Computed values

MgCdPt2In2 in P-4m2, -1% biaxial strain in the (001) plane | HSE06 hybrid DFT (remark: doubtful) | ΔE vs. the undeformed cell 0.920 meV atom⁻¹
GaAl$_2$N$_3$ in #44, under biaxial strain of -1% in the (001) plane | PET-MAD-S 1.6+D3(BJ) (machine-learned potential) | ΔE vs. the undeformed cell 1.982 meV atom⁻¹ | mean in-plane stress (negative in compression) -3.024 GPa